Simulation summary

Task: estimate the DFT-r2SCAN result for a neutral Bi vacancy (site 1 of 2) in FeBi₂TiO₆ (R3) (30-atom supercell, referenced to the pure elements).
Answer: formation energy E_f -0.14 eV

Task: estimate the DFT-r2SCAN result for a neutral Al vacancy in AlFe₃Y₂ (P6₃/mmc) (36-atom supercell, referenced to the pure elements) (remark: doubtful).
Answer: formation energy E_f 2.61 eV

Task: estimate the SCAN+rVV10 result for a neutral S-on-C antisite defect (2-fold site) in H₈CdC₄N₆S₄ (P1̄) (46-atom supercell, referenced to the pure elements) (remark: doubtful: it includes the strain energy of another functional's geometry).
Answer: formation energy E_f 1.00 eV

Q: What does PET-OMAD-S (machine-learned potential) give for a neutral Sc vacancy (next to 7 Ag, 1 Bi and 6 Sc) in Sc6Ag5Bi (Immm) (24-atom cell, from the pure elements)?
A: The formation energy E_f is 1.72 eV.

Q: What does mBEEF give for a neutral Si vacancy (site 3 of 9) in Sn₂GeSi₉ (P3m1) (48-atom supercell, referenced to the pure elements) (remark: doubtful: it includes the strain energy of another functional's geometry)?
A: The formation energy E_f is 2.62 eV.

Q: What does WC give for a neutral Si vacancy (next to 1 Mo, 2 Nb, 5 Si and 2 W) in Mo₂WNbSi₈ (I4/mmm) (24-atom supercell, referenced to the pure elements) (remark: doubtful: it includes the strain energy of another functional's geometry)?
A: The formation energy E_f is 3.17 eV.

Task: estimate the DFT-PBEsol result for the neutral N interstitial in Al₂Np (Fd3̄m) (Np-rich case, periodic cell with 24 atoms) (remark: doubtful: a reported test of magnetic order or of stability may not show what is said of it).
Answer: formation energy E_f -1.68 eV

Task: estimate the DFT-r2SCAN result for a neutral C vacancy in Y₄CNS₂ (P3̄m1) (32-atom supercell, referenced to the pure elements).
Answer: formation energy E_f 2.21 eV

Task: estimate the DFT-HSE06 result for a neutral Co vacancy in CaCoNiGe2 (I-4m2) (25-atom cell, from the pure elements) (remark: doubtful: it includes the strain energy of another functional's geometry).
Answer: formation energy E_f 0.80 eV

Task: estimate the DFT-PBEsol result for a neutral Ga vacancy (site 2 of 4) in Al₂Ga₂AsSb₃ (Pm) (32-atom supercell, referenced to the pure elements) (remark: doubtful).
Answer: formation energy E_f 2.04 eV

Task: estimate the DFT-r2SCAN result for the neutral O interstitial in GaNi₆Ta (P6̄m2) (24-atom supercell, referenced to the pure elements).
Answer: formation energy E_f -0.39 eV

Q: What does DFT-HSE06 give for a neutral Sb-on-Ga antisite defect (site 4 of 4) in Ga₄In₄As₃Sb₅ (P1) (32-atom supercell, referenced to the pure elements) (remark: doubtful: it includes the strain energy of another functional's geometry)?
A: The formation energy E_f is 1.97 eV.

Task: estimate the DFT-PBEsol result for a neutral Ti-on-Mo antisite (site 2 of 3) in TiMo7 (R-3m) (32-atom cell, Ti-rich).
Answer: formation energy E_f -0.41 eV

Q: What does DFT-r2SCAN give for a neutral Ge vacancy in Ru₂YGeP (I4mm) (25-atom supercell, referenced to the pure elements)?
A: The formation energy E_f is 3.80 eV.

Task: estimate the PET-MAD-S 1.6 (machine-learned potential) result for a neutral Te-on-S antisite defect (site 2 of 4) in GaIn₃S₄Te₂ (Cm) (30-atom supercell, referenced to the pure elements).
Answer: formation energy E_f 0.59 eV

Task: estimate the r2SCAN+D3(BJ)-ATM+SOC result for the neutral Se self-interstitial in Sb₂Se (P3̄m1) (Se-rich case, periodic cell with 36 atoms) (remark: doubtful: it includes the strain energy of another functional's geometry).
Answer: formation energy E_f 1.52 eV